Computed values

hydroxylated monoclinic HfO2(-111) surface (2.3 terminal OH/nm², 2.3 bridging OH/nm²), C atom (bonded to 4 C; one of 2 alike) of intact adsorbed 2,2,6,6-tetramethyl-3,5-heptanedione (enol), areal coverage of 0.57 per square nanometer / PBEsol ΔSCF on r2SCAN+rVV10 geometries (remark: not checked against measurements; at best metastable, as a reacted form is lower) / core-level C 1s binding-energy shift (relative to C bonded to 4 C in gaseous Hthd, a mean over 2 such atoms): -0.07 eV
α-cristobalite SiO2(101) with 4.9 Q³ silanols/nm², C atom (in C2H6NSi; bonded to 3 H and N) of the adsorbed product of the step O-SiH(NMe2)2* → O-SiH(NMeCH2)* + HNMe2 (earlier: SiH(NMe2)3 binds at O-H and loses NMe2 as HNMe2), areal coverage of 0.61 per square nanometer / HSE06 ΔSCF on r2SCAN+rVV10 geometries (remark: not checked against measurements; the product may have lower forms) / C 1s BE shift relative to C coordinated to 3 H and one N in tris(dimethylamino)silane (TDMAS) vapor: 0.27 eV